{"formula": "RP-phase Ba3Zr2O7", "case": "(001) film at +2% biaxial strain, space group Cmcm", "xc": "PBEsol", "remark": "not checked against measurements", "lowest zone-center optical phonon (24-atom cell, no LO-TO splitting) [cm-1]": 22, "highest zone-center optical phonon (24-atom cell, no LO-TO splitting) [cm-1]": 731}
{"formula": "5-layer stack of WSe2 in AbA CaC BcB CbC BaB stacking", "case": "atomic planes listed from the bottom, A/B/C for anions and a/b/c for cations", "xc": "optB86b-vdW", "remark": "not checked against measurements", "lattice constant (fixed at the lone layer's) [Å]": 3.297, "interlayer binding energy (per interface) [meV/Å²]": 24.98, "electrostatic potential step (vacuum above minus below) [mV]": 50.9, "out-of-plane 2D polarization (positive upward) [pC/m]": 0.451}
{"formula": "loss of F⁻ from GeF4(NH3) on gas-phase electron attachment to leave neutral GeF3(NH3)", "xc": "ωB97M-V//ωB97X-D3(BJ)", "remark": "not checked against measurements", "thermochemical threshold energy at 0 K [eV]": 1.96}
{"formula": "Ga1 In1 O4 Zn1", "sg": "P2/m", "case": "complex of a Sn dopant on a Ga site and an O self-interstitial, ordered cation distribution, stable (not metastable) configuration for each charge state", "xc": "HSE06", "remark": "not checked against measurements", "relaxation volume (charge -1, Fermi level at the valence band top) [Å³]": 18.0, "relaxation volume (charge -1, Fermi level at the conduction band bottom) [Å³]": 14.3, "slope of the formation energy with tensile biaxial strain in the (001) plane (charge -1, Fermi level at the valence band top) [meV/%]": -281, "slope of the formation energy with tensile strain under uniaxial stress along [100] (charge -1, Fermi level at the valence band top) [meV/%]": -81}
{"formula": "Ge(100)-(2×1) with two H per dimer, one on each dimer atom", "case": "reaction PCl3 → PCl2* + Cl*, 1.28 nm² slab cell, gas phase at 10 Pa", "xc": "transition-state theory on rev-vdW-DF2//r²SCAN+rVV10", "remark": "this method missed its lab check on sticking probabilities; a lower path may exist; a structure isn't fully relaxed; other bonds change too; the saddle may be that of another motion; with estimated vibrations", "log10 of the rate constant of the reaction from the adsorbed state in s⁻¹ (250 °C)": -4.5}
{"formula": "gaseous IrO2F2", "case": "name: difluorodioxoiridium", "xc": "binary-encounter-Bethe (BEB) theory on Hartree-Fock orbitals with an ωB97M-V threshold", "remark": "not checked against measurements; its ionization threshold is unsure; Hartree-Fock's electronic state may differ from DFT's", "peak total electron-impact ionization cross section [Å²]": 8.12, "electron energy at the peak of the ionization cross section [eV]": 112}
{"formula": "Al(C2H5)2Cp adsorbed on Al/Ni-terminated NiAl(110)", "xc": "detailed balance with unit sticking on rev-vdW-DF2", "remark": "this method missed its lab check on binding energies; some starts fell apart, so it may be short-lived", "log10 of the desorption rate constant in s⁻¹ (200 °C)": 5.0, "log10 of the desorption rate constant in s⁻¹ (300 °C)": 7.5, "log10 of the desorption rate constant in s⁻¹ (400 °C)": 9.2}
{"formula": "Al2 Cu1", "sg": "I4/mcm", "case": "O_i–O_i defect pair, O atoms separated by 4.83 Å in a θ-phase supercell of 96 sites, each next to 4 Al, no host atom adjacent to both", "xc": "r2SCAN", "change in the relaxation volume on pairing [Å³]": 1.0, "largest displacement of a host atom [Å]": 0.22, "shortest O-Al distance [Å]": 1.91}